Simulation summary

According to hybrid DFT (HSE06), phosphorus incorporated on the selenium sublattice in CsCrSe₂ in R3̄m (1 in 14) (remark: doubtful: it includes the strain energy of another functional's geometry) has a substitution energy of 2.2 eV.
According to PET-OMat-S (machine-learned potential), Si substituting for Ge (site 2 of 4) in La2NiCuGe4 in C2 (1 in 16) has a substitution energy of 0.0 eV.
According to vdW-DF-cx, gold incorporated on the copper sublattice in LuCuAs₂ in P4/nmm (1 in 8) (remark: doubtful: it includes the strain energy of another functional's geometry) has a substitution energy of 0.4 eV.
At the MS-PBEl level, sulfur incorporated on the selenium sublattice (site 1 of 4) in ZrSn₃Se₈ in P1̄ (1 in 16) (remark: doubtful: it includes the strain energy of another functional's geometry) shows a substitution energy of -0.1 eV.
At the DFT (PBEsol) level, germanium incorporated on the oxygen sublattice (site 3 of 4) in β-strontium orthosilicate in P2₁/c (1 in 16) shows a substitution energy of 8.4 eV.
According to PET-MAD-S 1.6 (machine-learned potential), gallium incorporated on the silicon sublattice (6-fold site) in Nb₁₀Si₇ in P3̄1m (1 in 14) has a substitution energy of 0.7 eV.
At the PET-MAD-S 1.6+D3(BJ) (machine-learned potential) level, sodium incorporated on the bismuth sublattice (6-fold site) in laitakarite (Bi₄Se₃) (1 in 16) shows a substitution energy of -1.9 eV.
At the PET-OMat-S (machine-learned potential) level, titanium incorporated on the calcium sublattice (site 3 of 3) in 5H-CaAlSi (1 in 15) shows a substitution energy of 1.3 eV.
At the MACE-MPA-0 (machine-learned potential) level, arsenic incorporated on the selenium sublattice in ordered Mg₀.₅Cd₀.₅Se in P4̄m2 (1 in 16) shows a substitution energy of 1.6 eV.
At the mBEEF level, Zn substituting for Co in Co2Al3 in I4/mmm (1 in 10) (remark: doubtful: it includes the strain energy of another functional's geometry) shows a substitution energy of 1.9 eV.
At the hybrid DFT (HSE06) level, silicon incorporated on the gallium sublattice in Ir₃Ga₂Al in P4/mmm (1 in 8) shows a substitution energy of 0.3 eV.
According to MS-B86bl, niobium incorporated on the aluminum sublattice in B2 ruthenium aluminide (1 in 16) (remark: doubtful: it includes the strain energy of another functional's geometry) has a substitution energy of -0.2 eV.
At the DFT (PBEsol) level, cobalt incorporated on the ruthenium sublattice in Ba₂LaRuO₆ in P1̄ (1 in 4) (remark: not the ground state) shows a substitution energy of 1.3 eV.
According to hybrid DFT (HSE06), Ru substituting for Si (site 5 of 5) in SiC in P3m1 (1 in 20) (remark: doubtful: it includes the strain energy of another functional's geometry) has a substitution energy of 3.8 eV.
At the hybrid DFT (HSE06) level, scandium incorporated on the titanium sublattice in Sr₂HfTiO₆ in C2/m (1 in 4) (remark: doubtful: a missing or small moment may come from starting with too little spin, or none) shows a substitution energy of 2.9 eV.
According to DFT (PBEsol), C substituting for N in SrNiSiN in P4/nmm (1 in 8) has a substitution energy of 3.2 eV.
At the DFT (PBEsol) level, Al substituting for Ge in BaB2GeO6 in R-3 (1 in 7) shows a substitution energy of -1.5 eV.
At the DFT (r2SCAN) level, yttrium incorporated on the zirconium sublattice in ferroelectric orthorhombic zirconia (1 in 8) shows a substitution energy of 2.4 eV.
According to DFT (r2SCAN), phosphorus incorporated on the selenium sublattice in RbFeSe₂ in C2/c (1 in 16) has a substitution energy of 1.9 eV.
According to MACE-MPA-0 (machine-learned potential), hydrogen incorporated on the oxygen sublattice (site 4 of 8) in silica in C2/m (1 in 24) has a substitution energy of 5.5 eV.
According to DFT (PBEsol), germanium incorporated on the tin sublattice in cubic antiperovskite Ba₃SnN (1 in 8) has a substitution energy of 0.7 eV.
At the DFT (PBEsol) level, tin incorporated on the bismuth sublattice in Sc₂PBi in P6₃/mmc (1 in 8) shows a substitution energy of 0.1 eV.
At the DFT (r2SCAN) level, zinc incorporated on the manganese sublattice in Ca₂MnSbO₆ in P2₁/m (1 in 4) (remark: not the ground state) shows a substitution energy of 1.8 eV.
According to OFR2, rhodium incorporated on the molybdenum sublattice (site 1 of 2) in molybdenum mononitride in P6₃/mmc (1 in 16) (remark: doubtful: it includes the strain energy of another functional's geometry) has a substitution energy of 2.0 eV.
At the r2SCAN-L level, Rh substituting for Si in Zn2SiO4 in I-42d (1 in 6) (remark: doubtful: it includes the strain energy of another functional's geometry) shows a substitution energy of 8.7 eV.
At the rev-vdW-DF2 level, indium incorporated on the aluminum sublattice (next to 1 N) in Al₈C₃N₄ in R3̄m (1 in 24) (remark: doubtful: it includes the strain energy of another functional's geometry) shows a substitution energy of 3.0 eV.
According to WC, gallium incorporated on the copper sublattice in stannite-type copper zinc germanium sulfide (1 in 10) (remark: doubtful: it includes the strain energy of another functional's geometry) has a substitution energy of 0.9 eV.
At the DFT (r2SCAN) level, tin incorporated on the aluminum sublattice (14-fold site) in Ti₂Co₄Al₃ in P3̄m1 (1 in 12) (remark: doubtful) shows a substitution energy of 1.4 eV.
According to hybrid DFT (HSE06), bismuth incorporated on the zirconium sublattice (6-fold site) in Zr₃AlC₂ MAX phase (1 in 18) has a substitution energy of 7.8 eV.
According to r2SCAN+D3(BJ), indium incorporated on the tantalum sublattice in tantalum disulfide in R3̄m (1 in 8) has a substitution energy of 2.5 eV.
According to MACE-MPA-0 (machine-learned potential), a substitutional lutetium impurity (site 2 of 2) in 4H hexagonal silver (1 in 36) has a substitution energy of -0.8 eV.
According to TM, Se substituting for Te in Ag2SnSTe2 in Cm (1 in 12) (remark: doubtful: it includes the strain energy of another functional's geometry) has a substitution energy of -0.2 eV.